Formula	Theory	Result
hexagonal WSe2(0001)/trigonal La2O3(0001) interface, fit 2	r2SCAN+rVV10	work of separation (WoS) 0.354 J/m²; minimum interfacial distance 3.12 Å; interfacial dipole shift 0.0218 eV
Im-3m W(110) on Pm-3m YbIn(100), fit 2	r2SCAN+rVV10	work of separation (WoS) 3.02 J/m²; minimum interfacial distance 2.78 Å; contact potential difference Φ(W) − Φ(YbIn) 0.916 eV